First-principles data

## hexagonal Li₃B₂C₆ [#191]
r²SCAN results
lowest principal value of ρe-ph at 300 K from the r2SCAN functional: 7.81 micro-ohm cm
ratio of the largest to the smallest principal resistivity calculated with r2SCAN: 1.29
electrical resistivity due to phonon scattering at 77 K, calculated with Ziman's formula and the r2SCAN functional: 0.33 micro-ohm cm
phonon-limited temperature coefficient of resistivity α (300 K): 0.605 % per K
Drude relaxation time at 300 K (r2SCAN): 36.4 fs
Drude plasma frequency calculated with r2SCAN: 3.99 eV

## trigonal TiHf₃B₂C₃ [#156]
r²SCAN results
lowest principal value of ρe-ph at 300 K from the r2SCAN functional: 19.03 micro-ohm cm
ratio of the largest to the smallest principal resistivity calculated with r2SCAN: 1.15
electrical resistivity due to phonon scattering at 77 K, calculated with Ziman's formula and the r2SCAN functional: 1.47 micro-ohm cm
phonon-limited temperature coefficient of resistivity α (300 K): 0.508 % per K
Drude relaxation time at 300 K (r2SCAN): 17.7 fs
Drude plasma frequency calculated with r2SCAN: 3.65 eV

## hexagonal BeHfGe [#187]
r²SCAN results
lowest principal value of ρe-ph at 300 K from the r2SCAN functional: 16.10 micro-ohm cm
ratio of the largest to the smallest principal resistivity calculated with r2SCAN: 1.11
electrical resistivity due to phonon scattering at 77 K, calculated with Ziman's formula and the r2SCAN functional: 2.22 micro-ohm cm
phonon-limited (1/ρ)(dρ/dT) at T = 300 K from r2SCAN: 0.403 % per K
Drude relaxation time at 300 K (r2SCAN): 67.7 fs
Drude plasma frequency calculated with r2SCAN: 2.04 eV

## orthorhombic Au₂Ag₈CaK [#47]
r²SCAN results
lowest principal value of ρe-ph at 300 K from the r2SCAN functional: 5.46 micro-ohm cm
ratio of the largest to the smallest principal resistivity calculated with r2SCAN: 2.68
electrical resistivity due to phonon scattering at 77 K, calculated with Ziman's formula and the r2SCAN functional: 2.07 micro-ohm cm
phonon-limited (1/ρ)(dρ/dT) at T = 300 K from r2SCAN: 0.341 % per K
Drude relaxation time at 300 K (r2SCAN): 15.2 fs
Drude plasma frequency calculated with r2SCAN: 5.89 eV

## Ta5B12 [R-3m]
r²SCAN results
lowest principal value of ρe-ph at 300 K from the r2SCAN functional: 12.30 micro-ohm cm
ratio of the largest to the smallest principal resistivity calculated with r2SCAN: 1.40
electrical resistivity due to phonon scattering at 77 K, calculated with Ziman's formula and the r2SCAN functional: 1.22 micro-ohm cm
phonon-limited (1/ρ)(dρ/dT) at T = 300 K from r2SCAN: 0.478 % per K
Drude relaxation time at 300 K (r2SCAN): 24.9 fs
Drude plasma frequency calculated with r2SCAN: 3.80 eV

## rhombohedral HfLuN₂ [#166]
r²SCAN results
lowest principal value of ρe-ph at 300 K from the r2SCAN functional: 11.40 micro-ohm cm
ratio of the largest to the smallest principal resistivity calculated with r2SCAN: 1.08
electrical resistivity due to phonon scattering at 77 K, calculated with Ziman's formula and the r2SCAN functional: 1.14 micro-ohm cm
phonon-limited (1/ρ)(dρ/dT) at T = 300 K from r2SCAN: 0.453 % per K
Drude relaxation time at 300 K (r2SCAN): 9.1 fs
Drude plasma frequency calculated with r2SCAN: 6.71 eV

## Ta2Nb2V7Ge [P-3m1]
r²SCAN results
lowest principal value of ρe-ph at 300 K from the r2SCAN functional: 101.29 micro-ohm cm
ratio of the largest to the smallest principal resistivity calculated with r2SCAN: 1.28
electrical resistivity due to phonon scattering at 77 K, calculated with Ziman's formula and the r2SCAN functional: 13.60 micro-ohm cm
phonon-limited (1/ρ)(dρ/dT) at T = 300 K from r2SCAN: 0.379 % per K
Drude relaxation time at 300 K (r2SCAN): 6.9 fs
Drude plasma frequency calculated with r2SCAN: 2.55 eV

## tetragonal MgDy₂Ge₂ [#127]
r²SCAN results
lowest principal value of ρe-ph at 300 K from the r2SCAN functional: 26.15 micro-ohm cm
ratio of the largest to the smallest principal resistivity calculated with r2SCAN: 1.73
electrical resistivity due to phonon scattering at 77 K, calculated with Ziman's formula and the r2SCAN functional: 5.85 micro-ohm cm
phonon-limited (1/ρ)(dρ/dT) at T = 300 K from r2SCAN: 0.359 % per K
τ_Drude(300 K): 18.2 fs
Drude plasma frequency calculated with r2SCAN: 2.72 eV

## trigonal Nb₅Sc₄C₄N₅ [#164]
r²SCAN results
lowest principal value of ρe-ph at 300 K from the r2SCAN functional: 62.47 micro-ohm cm
ratio of the largest to the smallest principal resistivity calculated with r2SCAN: 1.83
electrical resistivity due to phonon scattering at 77 K, calculated with Ziman's formula and the r2SCAN functional: 10.75 micro-ohm cm
phonon-limited (1/ρ)(dρ/dT) at T = 300 K from r2SCAN: 0.392 % per K
Drude relaxation time at 300 K (r2SCAN): 4.4 fs
Drude plasma frequency calculated with r2SCAN: 3.90 eV

## tetragonal Zn₄PtNi₃ [#139]
r²SCAN results
lowest principal value of ρe-ph at 300 K from the r2SCAN functional: 2.85 micro-ohm cm
ratio of the largest to the smallest principal resistivity calculated with r2SCAN: 1.96
electrical resistivity due to phonon scattering at 77 K, calculated with Ziman's formula and the r2SCAN functional: 0.72 micro-ohm cm
phonon-limited (1/ρ)(dρ/dT) at T = 300 K from r2SCAN: 0.356 % per K
τ_Drude(300 K): 28.8 fs
Drude plasma frequency calculated with r2SCAN: 6.33 eV

## SrErS2 [R-3m]
r²SCAN results
lowest principal value of ρe-ph at 300 K from the r2SCAN functional: 19.20 micro-ohm cm

## ScHfN2 [P63/mmc]
r²SCAN results
lowest principal value of ρe-ph at 300 K from the r2SCAN functional: 19.81 micro-ohm cm

## LiC6 [R-3m]
r²SCAN results
lowest principal value of ρe-ph at 300 K from the r2SCAN functional: 2.70 micro-ohm cm
ratio of the largest to the smallest principal resistivity calculated with r2SCAN: 7.96
electrical resistivity due to phonon scattering at 77 K, calculated with Ziman's formula and the r2SCAN functional: 0.26 micro-ohm cm
phonon-limited (1/ρ)(dρ/dT) at T = 300 K from r2SCAN: 0.634 % per K
Drude relaxation time at 300 K (r2SCAN): 36.1 fs
Drude plasma frequency calculated with r2SCAN: 5.96 eV
lab value: LiC6 (P6/mmm): plasma energy = 5.5 eV (in the basal plane, optical reflectance)

## hexagonal TaHfMgN₃ [#187]
r²SCAN results
lowest principal value of ρe-ph at 300 K from the r2SCAN functional: 53.94 micro-ohm cm
ratio of the largest to the smallest principal resistivity calculated with r2SCAN: 9.82
electrical resistivity due to phonon scattering at 77 K, calculated with Ziman's formula and the r2SCAN functional: 9.53 micro-ohm cm
phonon-limited (1/ρ)(dρ/dT) at T = 300 K from r2SCAN: 0.414 % per K
τ_Drude(300 K): 7.9 fs
Drude plasma frequency calculated with r2SCAN: 2.84 eV

## orthorhombic Tc₃MoTa₃ [#65]
r²SCAN results
lowest principal value of ρe-ph at 300 K from the r2SCAN functional: 4.78 micro-ohm cm
ratio of the largest to the smallest principal resistivity calculated with r2SCAN: 1.43
phonon contribution to the electrical resistivity at 77 K (Ziman formula): 0.63 micro-ohm cm
phonon-limited (1/ρ)(dρ/dT) at T = 300 K from r2SCAN: 0.378 % per K
Drude relaxation time at 300 K (r2SCAN): 34.7 fs
Drude plasma frequency calculated with r2SCAN: 5.14 eV

## tetragonal Sn₉Ga [#82]
r²SCAN results
lowest principal value of ρe-ph at 300 K from the r2SCAN functional: 29.28 micro-ohm cm
ratio of the largest to the smallest principal resistivity calculated with r2SCAN: 1.01
electrical resistivity due to phonon scattering at 77 K, calculated with Ziman's formula and the r2SCAN functional: 5.16 micro-ohm cm
phonon-limited (1/ρ)(dρ/dT) at T = 300 K from r2SCAN: 0.356 % per K
Drude relaxation time at 300 K (r2SCAN): 15.2 fs
Drude plasma frequency calculated with r2SCAN: 3.31 eV